Calculated properties

Compound, Symmetry, System, Functional, Formation enthalpy [eV atom⁻¹]
CoNi3Al8, No. 123, -, DFT (LDA), -0.45
BiSbSeTe2, -, 2D form, DFT-PBEsol, -0.20
NiCu2, No. 225, -, DFT-PBE, 0.43
LuIn3, Pm-3m, -, DFT-PBEsol, -0.39